{"formula": "monoclinic NbCdI4", "sg": "C2/m", "xc": "rVV10", "volume [Å³ per atom]": 34.7}